Simulation summary

C_N at the 180° (21-30) domain wall in wurtzite AlN, IDB* wall with one kink per 2.5 unit cells, moving by kink propagation, q = -1, wall area per defect 82 Å² | r2SCAN+rVV10 | shortest C bond length at the most stable site at the domain wall: 1.87 Å | Bader charge of C at its most stable site at the domain wall: -3.10 e | minimum C bond length in the lower-energy domain: 1.89 Å | QTAIM (Bader) net charge of C in its favored domain: -3.09 e
C substituting for Hf at the 180° domain wall on (010) in ferroelectric orthorhombic (Pca2_1) Hf0.5Zr0.5O2, Pbca-like wall with tetragonal mode reversed and polar layers in registry, layered cation order along c, q = 0, defect at (0, 0, 0) in the nonpolar parent cell, one defect per 53 Å² of wall | r2SCAN+rVV10 | shortest C bond length at the most stable site at the domain wall: 1.28 Å | Bader charge of C at its most stable site at the domain wall: 2.37 e | minimum C bond length in the lower-energy domain: 1.28 Å | QTAIM (Bader) net charge of C in its favored domain: 2.37 e